Simulation summary

Within r2SCAN, WTi₃Si₄ (space group No. 6) is found to have a near-Fermi-level density of states (DOS, window half-width ≈ 0.2 eV) of 0.519 states/eV per atom.

Within PBEsol, LiCo₂Sn (space group No. 225) (remark: doubtful: the average over energy may be far from the value at the Fermi level itself, and can even change the other way) is found to have a near-Fermi-level density of states (DOS, window half-width ≈ 0.2 eV) of 0.769 states/eV per atom.